r²SCAN+rVV10 gives the reaction C4H10O3P* + H2O → BuPO3H2 + OH* at a full inhibitor layer of butylphosphonic acid (bound by BuPO3H2 → PC4H10O3* + ½ H2; 5.7 per nm²) on clean ruthenium (0001) surface (cell footprint 1.57 nm²) a transition-state Bader charge of the reacting H atom of 0.65 e.
rev-vdW-DF2 predicts that Mo(N(CH3)2)3 adsorbed on Mo(111) (remark: this method missed its lab check) has a formation energy referenced to solid Mo and gas-phase CH₄, NH₃ and H₂ of 1.99 eV.
HSE06-D3(BJ)//r²SCAN+rVV10 with a ωB97M-V cluster correction predicts that the etch step (*Si)2SiF2 + HCl(g) → (*Si)SiClF2 + *SiH (HCl breaking the Si-Si back bond; once the site has reacted with 1 F2) on Si(100)-2×1 with the dangling bond of every dimer atom saturated by one F (computational cell spanning 1.18 nm² in the surface plane) (remark: not checked against measurements) has an energy change on adsorption of the intact reactant (negative if bound) of -0.19 eV and an E_rxn (product minus isolated reactants) of -0.83 eV.
PBEsol on r²SCAN+rVV10 geometries gives substitutional N_O defect at the (100) 180° domain wall of Pca2_1 ZrO₂ (with the tetragonal pattern reversed and the polar layers in register, charge -1, defect at (0.25, 0.25, 0.25) of the non-polar parent's cell, 4-fold O site, one defect per 51 Å² of wall) (remark: not checked against measurements; uncorrected for its images' field, which can attract the wall) an Eb to the domain wall (positive if attractive) of -0.007 eV and a magnitude of the defect energy difference between the two domains of 0.002 eV.
r2SCAN meta-GGA gives interstitial O in α-Al₂O₃ (space group R3̄c) (lowest-energy configuration for each charge state) (remark: not checked against measurements) an algebraically smallest eigenvalue of Pij, the elastic dipole tensor, in the 0 charge state (positive if the crystal expands) of 9.6 eV, a middle principal value of the elastic dipole tensor Pij at q = 0 (positive = expands the crystal) of 10.6 eV and a P1 in the 0 charge state (elastic dipole principal values ordered P1 ≥ P2 ≥ P3, positive for dilatation of the crystal) of 17.0 eV.
rev-vdW-DF2 gives NO/Ir(211) (1.09 nm² of surface per periodic cell) a work function at a coverage of 12.8 per nm² of 5.36 eV, a layer-averaged Bader charge of the adsorbates at a surface density of 12.8 nm⁻² of -0.32 e, a work function at a coverage of 13.7 per nm² of 5.62 eV, a layer-averaged Bader charge of the adsorbates at a surface density of 13.7 nm⁻² of -0.36 e, a work function at a coverage of 14.6 per nm² of 5.38 eV and a layer-averaged Bader charge of the adsorbates at a surface density of 14.6 nm⁻² of -0.30 e.
r²SCAN+rVV10 with PBEsol's Born charges and ε∞ gives perovskite-type SrTiO₃ in which lanthanum replaces 1 of the strontium atoms and aluminum replaces 1 of the titanium atoms in 8 formula units (monodomain at 0 K and constant strain, one unstressed quasi-random configuration, SG P1, pseudocubic lattice parameters a ≤ b ≤ c) (remark: this method missed its lab check; the cell is polar, so this may be a frozen ferroelectric's response; omits the quantum motion that keeps real SrTiO3 non-polar) a minimum eigenvalue of the total (electronic + ionic) dielectric tensor of 215, a median eigenvalue of the static permittivity tensor εs of 247 and a maximum static dielectric eigenvalue ε_max of 385.
PBEsol on HSE06 geometries predicts that a Cl dopant on a C site in zinc-blende SiC (3C polytype, charge +2, spin 1/2, about Td symmetry, nucleus: C with 4 Si at 1.87 to 1.89 Å, 3.57 Å from the atom with the most spin, mean of 6 alike) (remark: the cell is far too small for this state) has a carbon-13 contact hyperfine coupling of 18.3 MHz, a b(¹³C) (where A∥ = a + 2b) of -0.03 MHz and a net spin within the atom's Voronoi cell of 0.003 electrons.
r²SCAN ΔSCF predicts that an O atom (neighbours Ga at 1.86 Å (which has 4 O), Ga at 1.87 Å (4 O), Zn at 1.89 Å (4 O)) in amorphous mixed oxide of indium, gallium and zinc in the atomic proportions 1:1:4 (defect-free, melt-quenched sample 3) (remark: not checked against measurements; a learned potential made the glass) has an O 1s core-level binding energy shift relative to the O average in the defect-free film of 0.78 eV.
PBEsol ΔSCF on r²SCAN+rVV10 geometries predicts that an O atom (in HO2; bonded to O, and to 2 Zr of the surface) of reacted H2O2 (split into HO2 (on Zr) and H (on O)) on clean m-ZrO₂(1̄11) (coverage 0.75 × 10¹⁴ cm⁻²) (remark: not checked against measurements; other products may be lower; less sure, as electrons probably drifted into a level that the hole pulls down) has a ΔBE(O 1s) vs. O bonded to H and O in H₂O₂(g) of -3.70 eV.
transition-state theory on r²SCAN+rVV10 gives a Rh monomer on bare InAs(110) (remark: this method missed its lab check on barriers; the adatom is metastable, as it's lower once it enters or rearranges the surface; it lies within the top layers, so is no ordinary adatom) an adatom hop rate per path along the second-easiest diffusion direction at 25 °C of 1.2e-14 s⁻¹, an adatom hop rate per path along the second-easiest diffusion direction at 100 °C of 2.1e-09 s⁻¹, an adatom hop rate per path along the second-easiest diffusion direction at 250 °C of 0.0021 s⁻¹ and an adatom hop rate per path along the second-easiest diffusion direction at 400 °C of 4.3 s⁻¹.
ωB97M-V//ωB97X-D3(BJ) predicts that the product complex of the gas-phase silylation SnCl2 + SiH4 → Sn(SiH3)Cl + HCl (singlet) (remark: not checked against measurements) has a H − H(separated reactants) at 298 K of 104.9 kJ mol⁻¹.
PBEsol on rescaled r²SCAN geometries gives a free-standing 0.94 nm thick (110) film of Ta (space group Im-3m) (4 atomic layers, 300 K, current along [001]) (remark: not checked against measurements) a ballistic-limit G/W of 19.2 G₀/nm, a Sharvin conductance per unit cross section GSh/A of 1.61 ×10¹⁵ S/m², a Sharvin conductance per unit area relative to the bulk value of 0.868 and a σ/σ_bulk (same constant τ) of 0.766.
ωB97M-V/C-PCM//B3LYP-D4 gives the aqueous cleavage of the Si-O bond of Si(OSiH3)2F-OSiH3 (a cluster model of SiO2) by F⁻ (3 further explicit waters, etchant at 1 mol/L, associative path) (remark: this method missed its lab check) a complexation free energy at 25 °C (reactant complex minus separated reactants) of 31.6 kJ mol⁻¹, a ΔG‡(TS1) vs. separated reactants (Si–F formation, 25 °C) of 31.3 kJ mol⁻¹, a Gibbs free energy of the first intermediate (adduct) relative to the separated reactants at 25 °C of 1.3 kJ mol⁻¹, a free energy of the second transition state (formation of the Si–O bond) relative to the isolated reactants at 25 °C of 31.3 kJ mol⁻¹, a Gibbs free energy of the second intermediate (adduct) relative to the separated reactants at 25 °C of 31.1 kJ mol⁻¹ and a Gibbs free energy of TS3 (3 H transfers) relative to the separated reactants at 25 °C of 78.2 kJ mol⁻¹.
LAK on r²SCAN geometries predicts that tetragonal SnO₂ (P42/mnm) with 6.25% of the Sn atoms replaced by Ta (1.7×10²¹ cm⁻³) (periodic neutral impurities, r2SCAN lattice of the undoped host, spin-orbit coupling neglected) (remark: the same calculation in HSE06 missed its lab check; dopant states pin the Fermi level, so the carrier count is an estimate) has an electron optical mass parallel to c for the rigid-band host at equal carrier concentration of 0.371 m₀ and an in-plane (⊥ c) electron optical mass for the rigid-band host at equal carrier concentration of 0.455 m₀.
HISS + transition-state theory with r²SCAN prefactors predicts that H interstitial in amorphous In-Ga-Zn-O (In:Ga:Zn = 2:2:1) (average over samples) (remark: a learned potential made the glass; the activation energy is too high, to judge by measurements) has a trap-limited defect diffusivity at 100 °C as log10(D in cm²/s), EF at the CBM, trapping in charge state -1 of -20.4, a trap-limited defect diffusivity at 200 °C as log10(D in cm²/s), EF at the CBM, trapping in charge state -1 of -16.3, a trap-limited defect diffusivity at 300 °C as log10(D in cm²/s), EF at the CBM, trapping in charge state -1 of -13.7 and a trap-limited defect diffusivity at 400 °C as log10(D in cm²/s), EF at the CBM, trapping in charge state -1 of -11.8.